monoclinic Tl2HfCl4Br2 (space group C2/m) / r2SCAN0 / computed band gap 5.66 eV
monoclinic Pb2Sn2HgS5 (space group Cm), (001) in-plane biaxial strain of +1% / hybrid DFT (HSE06) / computed band gap 0.97 eV
rhombohedral Y3C2 (space group R-3m) / r2SCAN-L / computed band gap 0.00 eV
trigonal K2BaMnV2O8 (space group P-3m1), (11-20) in-plane biaxial strain of -1% / HSE12 / computed band gap 4.38 eV